AgLiTe in F4̄3m, no. 216, (110) facet, 4.6 Å film
functional: CHGNet 0.3.0+D3(BJ) (machine-learned potential)
surface energy γ: 0.4 J/m²

PdTiGe in P6̄2m, no. 189, (101̄0) facet, 13.2 Å film
functional: DFT-PBEsol
surface energy γ: 1.8 J/m²

VCa₂N₃ in C2/c, no. 15, (001) facet, 17.2 Å film
functional: CHGNet 0.3.0 (machine-learned potential)
surface energy γ: 0.6 J/m²

C11b CuHf₂, (110) facet, 6.6 Å film
functional: DFT (LDA)
surface energy γ: 2.2 J/m²

corundum-type In₂O₃, (0001) facet, 9.7 Å film
functional: AM05
remark: doubtful: it includes the strain energy of another functional's geometry
surface energy γ: 1.2 J/m²

Al₂Sc₃N₅ in C2/m, no. 12, (100) facet, 13.3 Å film
functional: DFT-PBEsol
surface energy γ: 3.5 J/m²

TiLa₂MgO₆ in P2₁/c, no. 14, (010) facet, 8.5 Å film
functional: SevenNet-0 (machine-learned potential)
surface energy γ: 1.0 J/m²

CdZnNCl in R3m, (11-20) surface, 6.9 Å film
functional: DFT-PBEsol
surface energy γ: 0.4 J/m²

SnGeO₄ in P4̄2₁m, no. 113, (100) facet, 6.9 Å film
functional: DFT (r2SCAN)
remark: doubtful: it includes the strain energy of another functional's geometry
surface energy γ: 1.3 J/m²

rutile GeO₂ in P4₂/mnm, no. 136, (001) facet, 5.8 Å film
functional: DFT-PBEsol
remark: doubtful
surface energy γ: 1.5 J/m²

L10 FeNi in P4/mmm, no. 123, (110) facet, 8.9 Å film
functional: DFT (LDA)
remark: doubtful: it includes the strain energy of another functional's geometry
surface energy γ: 3.0 J/m²

B20 CoGe, (001) facet, 11.6 Å film
functional: DFT (LDA)
remark: doubtful: it includes the strain energy of another functional's geometry
surface energy γ: 1.8 J/m²